First-principles data

With rev-vdW-DF2//r2SCAN+rVV10, we obtain for W(CO)6 on fluorinated alpha-Al2O3(0001) with 15.3 bridge-bonded F per nm² (coverage 0.73 per nm², intact) (remark: not checked against measurements) an Ead (negative values indicate attraction to the surface) of -0.30 eV.